First-principles data

LaHfTaIr2 (I-4m2) | r2SCAN | first-neighbor distance r(Hf–Ir): 2.62 Å | first-neighbor distance r(Ta–Ir): 2.62 Å | first-neighbor distance r(La–Ir): 3.45 Å
Cu11Al9 (C2/m) | r2SCAN | first-neighbor distance r(Cu–Al): 2.39 Å | shortest Cu–Cu bond length: 2.39 Å
C12H8MoN2O4Zn (P21/m) | r2SCAN+rVV10 | first-neighbor distance r(H–C): 1.08 Å | first-neighbor distance r(N–C): 1.32 Å | shortest C–C bond length: 1.36 Å | first-neighbor distance r(Mo–O): 1.73 Å | first-neighbor distance r(Zn–O): 1.98 Å
PdCrTaO6 (P42nm) | r2SCAN+U | first-neighbor distance r(Cr–O): 1.96 Å | first-neighbor distance r(Ta–O): 1.96 Å | first-neighbor distance r(Pd–O): 1.99 Å
FeNi5Cu2 (I4/mmm) | r2SCAN | first-neighbor distance r(Fe–Ni): 2.45 Å | shortest Ni–Ni bond length: 2.45 Å | first-neighbor distance r(Ni–Cu): 2.50 Å
Fe2InI6Cl2 (P1) | r2SCAN+U+rVV10 | first-neighbor distance r(Fe–Cl): 2.14 Å | first-neighbor distance r(Fe–I): 2.60 Å | first-neighbor distance r(In–I): 2.83 Å
CaPH (P21/m) | r2SCAN | first-neighbor distance r(P–H): 1.44 Å | first-neighbor distance r(Ca–H): 2.55 Å
NiTe (R3m) | r2SCAN | first-neighbor distance r(Ni–Te): 2.55 Å